Computed values

According to r²SCAN, Pd substituting for Ni (site 1 of 2) in SrNi4O8 (R-3m) (1 in 8) has a calculated occupied-unoccupied gap of 0.000 eV.

According to WC, orthorhombic GaY3O (Cmcm) has a mean density of states in a window of roughly ±0.4 eV centred on EF of 0.750 states/eV per atom.

At the r²SCAN+rVV10 level, In3AlAs4 (Fmm2) shows a calculated bandgap energy of 0.72 eV.

At the r²SCAN level, the neutral point defect Hf_{Sr} in rhombohedral HfSrO3 (R-3c) (40-atom cell, μi = μi(pure element)) shows a formation energy of 4.86 eV.

At the r²SCAN level, the (11-20) surface of CoPdNi3 (R3m) (3.8 Å film) shows an average distance from each atom to its closest neighbor of 2.365 Å, a height difference between the highest and lowest nuclei in the film of 2.808 Å and a shortest interatomic distance d_min of 2.172 Å.

According to LDA, a (110)-oriented tetragonal CuTiZr surface (I4mm) (8.6 Å thick film) (remark: doubtful: it includes the strain energy of another functional's geometry) has a surface energy σ of 2.09 J/m².

At the BEEF-vdW level, Ru substituting for Ta in LiBa3Ta2O9 (P-3m1) (1 in 6) (remark: doubtful: it includes the strain energy of another functional's geometry) shows an energy of substitution of 5.68 eV.

At the LDA level, a two-dimensional crystal of hexagonal YFBr2 (P63/mmc) (1 ML) shows an electron affinity of 3.89 eV.

In the lab, Mo3Se4 (R-3) shows a band gap of 0 eV (Chevrel phase, a metal, no gap). According to vdW-DF-C09, Chevrel-phase Mo3Se4 has a calculated widest gap in the density of states around EF of 1.193 eV and a calculated occupied-unoccupied gap of 0.022 eV.

At the r²SCAN level, the neutral point defect V_{F} (site 3 of 3) in triclinic GaPdF6 (P-1) (simulation box of 32 atoms) shows a mean density of states in a window of roughly ±0.4 eV centred on EF of 0.333 states/eV per atom.

At the PBEsol level, the (010) surface of SrLaCuSe3 (P21/m) (8.2 Å film) shows an electron affinity of 3.05 eV.

At the PBEsol level, the (11-20) surface of MgHf2C (R3m) (9.8 Å film) shows a surface energy σ of 2.10 J/m².

According to r²SCAN, the neutral point defect V_{F} (site 1 of 2) in tetragonal CrLi2F6 (P42/mnm) (simulation box of 36 atoms) has a net spin magnetic moment per cell of 9 μ_B and a largest single-site spin moment (m_max) of 2.434 μ_B.

According to PBEsol, the point defect As_{Te} (5-fold site) in monoclinic RbCsTe3 (Cc) (on 1 of 18 sublattice sites) has an energy of substitution of 0.79 eV.

At the HSE06 level, a (010)-oriented orthorhombic ordered Mg0.25Zn0.75O surface (Cmcm) (7.8 Å thick film) (remark: doubtful: it includes the strain energy of another functional's geometry) shows a surface energy σ of 2.76 J/m².

At the MACE-MPA-0 (machine-learned potential) level, the neutral point defect V_{Na} (site 1 of 2) in rhombohedral LaNa3Cl6 (R-3) (30-atom cell, μi = μi(pure element)) shows a formation energy of 3.31 eV.

According to PBEsol, Pt8Sn (I4/mmm) has a mean density of states in a window of roughly ±0.4 eV centred on EF of 0.931 states/eV per atom.

At the TM level, a (110)-oriented tetragonal Au3Pt surface (P4/mmm) (4.1 Å thick film) shows a mean density of states in a window of roughly ±0.2 eV centred on EF of 0.664 states/eV per atom.

At the r²SCAN level, the point defect Mn_{Fe} in cubic GaCo2Fe (Fm-3m) (on 1 of 8 sublattice sites) shows an energy of substitution of 0.03 eV.

At the r²SCAN level, the point defect Ni_{Ti} in spinel Ti2MgO4 (25% Ni-doped) shows a lattice parameter a of 8.441 Å and an avg. dopant–NN distance (6 neighbors) of 2.077 Å.

According to HSE06, a neutral N vacancy (next to 6 Zr) in HfZr2V2N5 (R-3m) (40-atom cell) has a net spin magnetic moment per cell of 15.18 μ_B and a largest single-site spin moment (m_max) of 1.921 μ_B.

According to PBEsol, In4Ga2AlP7 (Cm) has a calculated widest gap in the density of states around EF of 1.071 eV and a calculated occupied-unoccupied gap of 1.071 eV.

According to r²SCAN, the neutral point defect H_{i} in trigonal PbPtAsO6 (P312) (simulation box of 27 atoms) has a mean density of states in a window of roughly ±0.4 eV centred on EF of 0.258 states/eV per atom.

According to HSE06, the neutral point defect V_{Ba} (4-fold site) in orthorhombic TaBa5N4F2 (Amm2) (36-atom cell, μi = μi(pure element)) (remark: doubtful: it includes the strain energy of another functional's geometry) has a formation energy of 0.52 eV.